Computed values

Within PBEsol at r2SCAN's lattice, Al on Y's site next to a vacancy of O in cubic Y2O3 (Ia-3) (charge +1, C1 symmetry) is found to have an interatomic distance d_Al–O from the defect Al, averaged over 4 adjacent O atoms of 1.878 angstrom.
Within PBEsol at r2SCAN's lattice, the complex formed by a silver atom occupying a zinc lattice site and an aluminum atom occupying a zinc lattice site (Ag_Zn–Al_Zn) in ZnO (zinc oxide) (charge +1, C1 symmetry) is found to have an interatomic distance d_Al–O from the defect Al, averaged over 4 adjacent O atoms of 1.797 angstrom.